Compound  Symmetry  System  Theory  Result
ZrTaC2  P4/mmm  +4.5% shear strain between [001] and [110]  GGA-PBEsol  mean distance to the nearest neighbour 2.265 Å; shortest distance from C to its first shell of neighbours 2.265 Å; longest distance from C to its first shell of neighbours 2.278 Å
orthorhombic Pt3NiCu8  Pmmm  uniaxial strain ∥ [100]: +1.5%, transverse dimensions constant  GGA-PBEsol  mean distance to the nearest neighbour 2.589 Å; shortest distance from Cu to its first shell of neighbours 2.575 Å; longest distance from Cu to its first shell of neighbours 2.622 Å